Simulation summary

RbLi2BN2 [I4/mmm]; DFT (PBEsol); cell volume per atom: 12 Å³/atom
L12 Mn3Ge [Pm-3m], +2.4% uniaxial strain along [001], other dimensions held; r2SCAN meta-GGA; lowest q = 0 optical phonon frequency ν_opt (minus sign if imaginary): 171.1 1/cm
Ta3N5 (tritantalum pentanitride) [Cmcm, no. 63], +0.75% (010) biaxial strain; DFT (PBEsol); lowest q = 0 optical phonon frequency ν_opt (minus sign if imaginary): 83.99 1/cm; directionally averaged lattice thermal conductivity κL at 300 K: 12.09 W/mK; Tr(κL)/3 at 300 K with zero isotopic mass variance: 12.09 W/mK
NaLiO [P4/nmm, no. 129]; G0W0+BSE; n_BSE(589 nm): 1.863